melt-quenched amorphous InGaZnO4 (quench rate 270 K/ps), O atom (neighbours Ga at 1.89 Å (which has 4 O), In at 2.15 Å (6 O), In at 2.30 Å (5 O), In at 2.37 Å (4 O); 2.45 Å from the defect) at interstitial H (charge -1; as H on metal; nearest metals In at 1.9 Å, In at 1.9 Å, Zn at 2.9 Å, Ga at 3.1 Å and Zn at 3.7 Å); HSE06 on r²SCAN geometries (remark: such values missed their lab check; a learned potential made the glass; usually not the lowest form at this charge); quadrupole coupling C_Q of ¹⁷O: -1.72 MHz; field-gradient asymmetry η: 0.75